First-principles data

- KAg₃ZrS₄ in No. 215: PBEsol computed band gap 1.3 eV
- (110) Y₄IrAg₃ surface in No. 123, 4.9 Å thick film: r2SCAN+rVV10 computed band gap 0.0 eV